Computed values

Crystal; Method; Remark; Nearest surface W distance from adsorbate Cl [Å]; Nearest surface W distance from adsorbate Si [Å]; Longest Cl–Si bond in the adsorbed species [Å]
SiCl2 adsorbed on the W (110) facet; rev-vdW-DF2; some starts fell apart, so it may be short-lived; 2.60; 2.43; 2.26